DFT results

NbGe₂ [P3₂12], point defect Zr_Nb, 1 in 9 by PBEsol → unit-cell parameter a 4.959 Å, c 6.784 Å, mean dopant-site bond length (CN = 10) 2.820 Å, lattice volume change on a per-atom basis 1.118 %